Simulation summary

Hg5S2Se2Te (R3m) was studied in RPBE, where its calculated bandgap equals 0.00 eV.

sphalerite (zinc sulfide) was studied in PBE0@PBE, where its calculated minimum direct band gap equals 4.160 eV. When it is measured, the band gap is 3.6 eV (sphalerite, at Γ).